DFT results

Crystal  Space group  System  Method  Remark  Result
In3AlAs4  P-43m  Sc on Al's site, an ordered alloy  r²SCAN+rVV10  -  Bader charge on Sc for defect charge state q = 0 1.69 e
ScF₃(100) slab at its fivefold-coordinated site  -  top Sc atom (originally bonded to 5 F) carrying 2 PEt3, 1.62 nm² surface cell  r²SCAN+rVV10  a state may be metastable; includes a rearrangement of the surface  Bader charge on Sc 2.13 e; overall QTAIM (Bader) charge of the ligands 0.36 e; outward movement of the Sc atom 1.27 Å; bond length from the Sc atom to its nearest bonded surface atom 2.04 Å; CN of Sc to the surface (remaining bonds, excluding ligands) 5